DFT results

compound; symmetry; functional; result
In₅P₃Te₃; Pc; HSE; computed least direct gap 0.61 eV
dolomite-type SrSn(BO₃)₂; R-3; HSE; "computed least direct gap 6.33 eV; computed band gap with spin-orbit coupling 5.80 eV; density 4.51 g/cm³; energy above competing phases -15 meV/atom"